First-principles data

AgNi [P4/mmm] was studied in SevenNet-l3i5 (machine-learned potential) (remark: without LO-TO splitting), where its top zone-centre optical mode equals 240 cm-1.